DFT results

[TASK] InGeO3 in P-31m, No. 162: calculated excess of the least direct gap over the band gap in TASK = 0.01 eV